| crystal | symmetry | method | result |
|---|---|---|---|
| Ni3PdO6 | R3 | HSE06 | sizes of the largest moments within atomic spheres (Ni) 1.67 μB |
| La₂VIr₄Si₃ (lanthanum vanadium iridium silicide) | P4̄m2, no. 115 | r2SCAN | mean Bader charge (La) 1.58 e; mean Bader charge (V) 1.09 e; mean Bader charge (Ir) -1.62 e; mean Bader charge (Si) 0.75 e |
| C₁₂H₁₄MnN₄O₁₄ | P1̄, no. 2 | r2SCAN+U+rVV10 | net moment 0.11 μB/atom |
| intermetallic BaAgCd₂ | Cmcm, no. 63 | r2SCAN | permittivity at 633 nm (ε1) -5.5; permittivity at 633 nm (ε2) 17 |
| intermetallic BaPdAl₄ | Pmma, no. 51 | r2SCAN | shear modulus 37.2 GPa; Young's modulus 91.4 GPa; Poisson ratio 0.23; density 4.43 g/cm³; hydrostatic bulk modulus 53.3 GPa; universal anisotropy index 0.59 |
| intermetallic CaYAu₂ | P4/mmm, no. 123 | r2SCAN | reflectance (450 nm) 33 %; reflectance (550 nm) 41 %; reflectance (633 nm) 64 %; reflectance (650 nm) 66 % |
| Ta₂NiP (tantalum nickel phosphide) | Amm2, no. 38 | r2SCAN | reflectance (450 nm) 49 %; reflectance (550 nm) 55 %; reflectance (633 nm) 54 %; reflectance (650 nm) 54 % |
| intermetallic Ca₂Ag₃Zn | Cm, no. 8 | r2SCAN | elastic constant (C11) 74.9 GPa; elastic constant (C12) 45.1 GPa; elastic constant (C13) 39.7 GPa; elastic constant (C22) 88.9 GPa; elastic constant (C23) 46.4 GPa; elastic constant (C33) 74.4 GPa |
| intermetallic SrY₃Ru | P6₃/mmc, no. 194 | r2SCAN | mean Bader basin volume (Sr) 26.3 Å³; mean Bader basin volume (Y) 32.7 Å³; mean Bader basin volume (Ru) 39.6 Å³ |
| Ba₂As₆O₁₁ | P1, no. 1 | r2SCAN shifted to the HSE06 gap | onset of direct absorption at 1 per μm 4.62 eV; calculated onset above band gap 0.12 eV; onset of direct absorption at 10 per μm 4.87 eV; direct absorption at 589 nm 0.00 per μm; efficiency of an ideal solar cell 0.5 μm thick by direct absorption 0.0 % |
| Ba2Ni2Ir | R-3m | r2SCAN+rVV10 | permittivity at 633 nm (ε1) 0.26; permittivity at 633 nm (ε2) 11 |
| EuYAgTe₃ (europium yttrium silver telluride) | Cmcm, no. 63 | r2SCAN+rVV10 | site moments (Eu) 6.92 μB |
| CuAuF5 | P-1 | r2SCAN | largest spin moment within a sphere 0.75 μB |
| KTiS2 | R-3m | r2SCAN | reflectance (450 nm) 24 %; reflectance (550 nm) 19 %; reflectance (633 nm) 17 %; reflectance (650 nm) 16 % |
| Nb₂SiS₁₀ | P2₁2₁2, no. 18 | r2SCAN+rVV10 | mean Bader charge (Nb) 1.86 e; mean Bader charge (Si) 2.71 e; mean Bader charge (S) -0.64 e |
| Ag₂Zr(PO₄)₂ | P3̄, no. 147 | r2SCAN + SOC | r2SCAN gap with the coupling 3.37 eV |